First-principles data

r2SCAN+rVV10 gives TbBr3 (space group No. 194) a CBM effective mass of 0.76 mₑ.
r2SCAN gives HoAu3 (space group Pmmn) a real part ε_1 of the complex permittivity for 633 nm light of -9.6 and an ε_2 at 633 nm of 17.
r2SCAN predicts that Cu3MgSr2Ge4 (space group No. 115) has a Sr-4d N(E_F) per eV per Sr atom of 0.30, a Cu-3d N(E_F) per eV per Cu atom of 0.16, a Ge-4s N(E_F) per eV per Ge atom of 0.047 and a Ge-4p N(E_F) per eV per Ge atom of 0.59.
r2SCAN gives Sc2NiRh (space group P4/mmm) a mean Bader charge on scandium atoms of 1.53 e, a mean Bader charge on nickel atoms of -1.30 e and a mean Bader charge on rhodium atoms of -1.76 e.
r2SCAN+rVV10 predicts that PdRhSr6 (space group No. 12) (remark: metallic, and in good metals electrons carry most of the heat) has a K/μ of 1.62, a v_l of 2.99 km/s, a shear-wave speed c_s of 1.74 km/s, a mean acoustic wave velocity of 1.93 km/s, a characteristic Debye temperature Θ of 166 K and an amorphous limit of the lattice thermal conductivity of 0.30 W/m·K.
r2SCAN predicts that TiTe (space group No. 194) (remark: metallic, and in good metals electrons carry most of the heat) has a K/μ of 1.31, a v_l of 4.35 km/s, a shear-wave speed c_s of 2.67 km/s, a mean acoustic wave velocity of 2.95 km/s, a characteristic Debye temperature Θ of 308 K and an amorphous limit of the lattice thermal conductivity of 0.66 W/m·K.
r2SCAN gives La2Ir4SbAs3 (space group P-4m2) an As-4p N(E_F) per eV per As atom of 0.27.
r2SCAN predicts that AuRh2Nb (space group No. 59) has a reflectivity at 450 nm of 59 %, a reflectivity at 550 nm of 57 %, a reflectivity at 633 nm of 58 % and a reflectivity at 650 nm of 58 %.
r2SCAN gives CuB2S4O16 (space group P-1) an average Bader volume per Cu atom of 9.1 Å^3, an average Bader volume per B atom of 1.1 Å^3, an average Bader volume per S atom of 3.5 Å^3 and an average Bader volume per O atom of 15.0 Å^3.
r2SCAN+rVV10 gives C13H13N3O4 (space group No. 4) an E_f of -0.2 eV atom⁻¹.
r2SCAN+rVV10 gives CaFr2At4 (space group No. 139) an electron effective mass m_n* (density of states) of 0.26 mₑ, an effective conduction band density of states (300 K) of 3.2e+18 cm^-3, an energy offset of the second conduction band from the first of 0.44 eV, a valence-band hole effective mass of 3.0 mₑ, a m_dh* of 4.4 mₑ and an effective density of states in the valence band at 300 K of 2.3e+20 cm^-3.
r2SCAN gives Al4Mn (space group No. 8) an average volume per atom of 15 Å³/atom.
r2SCAN predicts that Pu3CeNa4S8 (space group No. 166) has an E_f of -2.0 eV atom⁻¹.
r2SCAN predicts that RuTi4 (space group No. 166) (remark: metallic, and in good metals electrons carry most of the heat) has a K/μ of 2.05, a v_l of 6.32 km/s, a shear-wave speed c_s of 3.43 km/s, a mean acoustic wave velocity of 3.83 km/s, a characteristic Debye temperature Θ of 453 K and an amorphous limit of the lattice thermal conductivity of 1.2 W/m·K.
r2SCAN+rVV10 gives KReOBr4 (space group C2/m) a plasma frequency ω_p of 1.98 eV, a root-mean-square Fermi velocity of 7.42 ×10⁵ m/s, a ρλ of 92.5 ×10⁻¹⁶ Ω m², a smallest intraband plasma frequency of 0.06 eV, a maximum Drude plasma frequency of 3.43 eV and a ρλ product along the best axis of 30.9 ×10⁻¹⁶ Ω m².
r2SCAN predicts that HgAg4Si2S7 (space group No. 9) has a number of electrons in occupied 4d states per Ag atom of 9.9, a VBM-referenced center of mass of the occupied Ag 4d partial DOS of -3.05 eV, a number of electrons in occupied 5d states per Hg atom of 9.9, a VBM-referenced center of mass of the occupied Hg 5d partial DOS of -6.90 eV, a number of electrons in occupied 3p states per Si atom of 2.2 and a number of electrons in occupied 3p states per S atom of 4.8.
r2SCAN+rVV10 gives ZnHSe (space group No. 12) an electron effective mass along b of 0.16 mₑ and a m_e*[100] of 0.16 mₑ.
r2SCAN predicts that InVNbC (space group No. 164) (remark: metallic, and in good metals electrons carry most of the heat) has an electronic thermal conductivity from the Wiedemann–Franz law at 300 K of 13 W/m·K, a K/μ of 1.56, a v_l of 6.16 km/s, a shear-wave speed c_s of 3.62 km/s, a mean acoustic wave velocity of 4.01 km/s, a characteristic Debye temperature Θ of 488 K and an amorphous limit of the lattice thermal conductivity of 1.2 W/m·K.
r2SCAN gives Al4Au3CuCa2 (space group No. 115) a C11 of 129 GPa, a C12 of 51.2 GPa, a C13 of 75.4 GPa, a C33 of 133 GPa and a C66 of 26.0 GPa.
r2SCAN+SOC predicts that HgPb4F10 (space group No. 166) has an energy separation of the spin-split valence bands of 0.00 meV, a linear-in-k valence-band spin-splitting parameter of 0.00 eV Å, a spin splitting of the conduction band of 0.00 meV and a SOC-induced spin-splitting parameter α (conduction band) of 0.00 eV Å.
r2SCAN+U gives MoS3O9 (space group No. 9) a largest local spin moment inside an integration sphere of 1.11 μ_B, an average spin splitting in the highest 1 eV of occupied states of 0.034 eV, an avg. spin splitting (CBM to CBM + 1 eV) of 0.016 eV and a stabilization energy of the best altermagnetic state over the best competing magnetic state of 0.0 meV per magnetic atom.
r2SCAN+rVV10 predicts that PuSbOS2 (space group P21/m) has a magnetic moment per atom of 1.0 μB/atom.
r2SCAN predicts that VAlO4 (space group No. 30) has an energy separation ΔE to the next valence band of 0.04 eV.
r2SCAN+rVV10 gives SrYSe2 (space group R-3m) a C11 of 115 GPa, a C12 of 31.1 GPa, a C13 of 47.4 GPa, a C33 of 103 GPa, a C44 of 57.8 GPa and a C14 of 22.6 GPa.
r2SCAN predicts that Ag3OF (space group No. 12) has an absorption cross section per unit volume of a small sphere in water from 400 to 700 nm of 9.9 μm²/μm³ and an absorption cross section per unit volume of a small sphere in water from 700 to 1350 nm of 2.9 μm²/μm³.
r2SCAN predicts that Fe4HfSb (space group No. 216) has a L* (CIELAB colour) of 81, an a* of -2, a CIELAB b* (+ yellow, − blue) of 3 and a C* value in CIELAB color space of 4.
r2SCAN+rVV10 predicts that C12H14O7 (space group P21) has an average Bader volume per C atom of 7.5 Å^3, an average Bader volume per H atom of 6.2 Å^3 and an average Bader volume per O atom of 14.8 Å^3.
r2SCAN+U shifted to the HSE06 gap predicts that Mn2CoLi3O6 (space group No. 5) has a theoretical optical absorption onset relative to E_g of 0.04 eV, a photon energy at which the direct absorption coefficient reaches 10 μm⁻¹ of 2.78 eV, an absorption coefficient at 589 nm from direct transitions of 0.00 per μm and an ideal solar cell efficiency η (thickness L = 0.5 μm, direct absorption) of 7.9 %.
r2SCAN predicts that Ru2Nb2La (space group No. 139) has a Nb–Ru nearest-neighbor distance of 2.58 Å and a La–Ru nearest-neighbor distance of 3.40 Å.
r2SCAN+U+rVV10 shifted to the HSE06 gap gives C2H10CrN2O4 (space group No. 19) a refractive index for 589 nm light polarised parallel to the a-axis of 1.79, a b-axis refractive index at 589 nm of 1.78 and a refractive index at 589 nm for light polarized along c of 1.80.
r2SCAN predicts that Zn9Cu4Ba (space group No. 140) has a L* (CIELAB colour) of 83, an a* of -2, a CIELAB b* (+ yellow, − blue) of 1 and a C* value in CIELAB color space of 2.
r2SCAN gives CuPdRuGe (space group No. 216) an absorption cross section per unit volume of a small sphere in water from 400 to 700 nm of 15 μm²/μm³ and an absorption cross section per unit volume of a small sphere in water from 700 to 1350 nm of 5.8 μm²/μm³.